According to ωB97M-V/SMD//B3LYP-D4 with no outer waters, [AsO2(C6H4O2)]³⁻ in aqueous solution (trigonal pyramidal, singlet, ligand bound by 1 phenolic O; ligand, in any protonation state: catecholate) has a Wiberg bond order from As to the ligand's phenolic O of 0.47 and an As–oxo Wiberg bond index of 1.03.